First-principles data

[GGA-PBEsol] magnesium sulfide (MgS) (P6_3mc, hexagonal): lowest optical phonon at the zone centre (negative if imaginary) = 59.66 cm⁻¹, mean electronic relative permittivity = 4.117, long-wavelength refractive index (mean over directions) = 2.029, birefringence (extraordinary less ordinary index) = 0.013; vs measured: MgS (halite structure, Fm-3m): refractive index = 2.27 (at 589 nm); MgS (rock-salt, Fm-3m): electronic permittivity = 5.11
[DFT-LDA] Y2CdSe4 (Fd-3m, cubic), at 0.5 GPa: lattice constant a = 11.45 Å, density = 5.362 g/cm³, mean distance to the nearest neighbour = 2.653 Å, shortest distance from Y to its first shell of neighbours = 2.798 Å, longest distance from Y to its first shell of neighbours = 2.798 Å, change in volume = -0.720 %; vs measured: Y2CdSe4 (spinel, Fd-3m) at ambient pressure: a = 11.65 Å
[GGA-PBEsol] C40 tantalum digermanide, +1.5% uniaxial strain along [0001]: lattice constant a = 4.930 Å, lattice constant c = 6.840 Å, density = 11.29 g/cm³, mean distance to the nearest neighbour = 2.682 Å, shortest distance from Ta to its first shell of neighbours = 2.693 Å, longest distance from Ta to its first shell of neighbours = 2.867 Å; vs measured: unstrained TaGe2 (C40, P6222): a = 4.938, c = 6.74 Å; unstrained TaGe2 (CrSi2 type, P6222): density = 11.28 g/cm³ (pycnometric)
[r2SCAN+D3(BJ)] ordered WSe0.25Te1.75 (Pm, monoclinic), +3% biaxial strain in the (001) plane: longest distance from W to its first shell of neighbours = 2.961 Å, strain normal to the (001) plane = -3.615 %
[HSE03] Mg3SSeTe (P3m1, trigonal): theoretical smallest direct gap = 2.057 eV
[GGA-PBEsol] rutile nickel fluoride, +1.6% uniaxial strain along [110]: net magnetic moment = 0.00 μB/atom
[DFT-LDA] ordered ZrAs1.25P0.75 (Pm, monoclinic), +0.75% shear strain between [010] and [100]: mean distance to the nearest neighbour = 2.637 Å, shortest distance from As to its first shell of neighbours = 2.467 Å, longest distance from As to its first shell of neighbours = 2.968 Å
[GGA-PBEsol] InAuO (P-42m, tetragonal): volume = 19.7 Å³/atom
[GGA-PBE] LiAgGeO3 (Pmm2, orthorhombic), -1% uniaxial strain along [001]: lattice constant a = 3.087 Å, lattice constant b = 10.71 Å, lattice constant c = 5.059 Å, density = 4.677 g/cm³, mean distance to the nearest neighbour = 1.870 Å, shortest distance from Ag to its first shell of neighbours = 2.234 Å
[HSEsol] VSn2S6 (P-3m1, trigonal), at 3 GPa: theoretical band gap = 0.00 eV
[mBJ] SnO2 (P6222): theoretical band gap = 4.38 eV; vs measured: SnO2 (rutile, P42/mnm): band gap = 3.5 eV
[GGA-PBEsol] rutile TiO2 (P42/mnm), at 6 GPa (remark: doubtful): mean electron effective mass = 0.80 m_e; vs measured: TiO2 (anatase, I41/amd) at ambient pressure: electron mass = 1 m_e (approximate)
[GGA-PBE] ZrCoP (F-43m, cubic): volume = 15.4 Å³/atom
[r²SCAN] ZrWSn2Se4S4 (C2/m): shortest distance from Zr to its first shell of neighbours = 2.586 Å, longest distance from Zr to its first shell of neighbours = 2.705 Å
[GGA-PBE] ordered Sn0.2Ge0.8Te (I4/mmm, tetragonal), at 4 GPa: change in volume = -7.113 %
[DFT-LDA] CaSn2ZnSe4 (P4mm, tetragonal), at 2 GPa: density of states within about 0.2 eV of the Fermi level = 0.233 states/eV per atom